First-principles data

GGA-PBEsol predicts that the (11$\bar{2}$0) face of trigonal CsLiZrF$_{6}$ (P312) (t$_{film}$ = 8.2 Å) has an IP of 7.08 eV.
BEEF-vdW gives the (001) surface of Ti2VC2 (C2/m) (22.1 Å film) a D(E) averaged from about 0.2 eV below to about 0.2 eV above E$_{F}$ of 0.685 states/eV per atom.
DD-PBE0 predicts that a neutral native Ge interstitial in monoclinic MgAl$_{2}$GeN$_{4}$ (Pm) (32-site supercell) has a calculated maximum gap around the Fermi energy of 2.701 eV and a calculated E$_{gap}$ (HOMO-LUMO) of 2.701 eV.
TM predicts that Ga4Al4P7As (Cm) has a calculated maximum gap around the Fermi energy of 1.501 eV and a calculated E$_{gap}$ (HOMO-LUMO) of 1.501 eV.
PET-OMAD-S (machine-learned potential) gives tetragonal MgZr$_{2}$Pt (P4mm) a bulk modulus B$_{0}$ of 92 GPa.
r²SCAN+D3(BJ) predicts that triclinic BSeS (P$\bar{1}$) (remark: doubtful) has a m$_{e}$* of 2.44 m₀.
r²SCAN+SOC gives the (010) face of orthorhombic ScAuSnS$_{2}$Se (Cmcm) (t$_{film}$ = 7.0 Å) an electron affinity of 3.70 eV.
r²SCAN predicts that the (010) surface of V5Mn6Ge (Cmmm) (12.0 Å film) (remark: doubtful) has a nearest-neighbor distance averaged over all atoms of 2.572 Å, a slab thickness d between the centres of the outermost atoms of 10.82 Å and a shortest interatomic distance of 2.548 Å.
vdW-DF2 predicts that the (010) face of orthorhombic tungsten diarsenide (Cmc2$_{1}$) (t$_{film}$ = 11.7 Å) has an E$_{vac}$ − E$_{F}$ of 5.07 eV.
MS-PBEl gives an Ag dopant on a Zr site (8-fold site) in Mn5Si3-type Zr$_{5}$Si$_{3}$ (P6$_{3}$/mcm) (on 1 of 20 sublattice sites) (remark: doubtful: it includes the strain energy of another functional's geometry) a substitution energy E$_{sub}$ of 2.04 eV.
PET-OMat-S (machine-learned potential) gives tetragonal FeCo$_{3}$ (I4/mmm) a lowest optical-branch frequency at the BZ center (negative for an imaginary mode) of 142.7 1/cm.
HSE gives the (010) face of orthorhombic Au$_{4}$Al (Cmmm) (t$_{film}$ = 4.9 Å) (remark: doubtful: it includes the strain energy of another functional's geometry) a surface energy σ of 0.89 J/m2.